Calculated properties

- SiSe2 (No. 15), bromine atom occupying a selenium lattice site, 1 in 24: PET-OMat-S (machine-learned potential) (remark: doubtful: it includes the strain energy of another functional's geometry) ΔE_sub 0.66 eV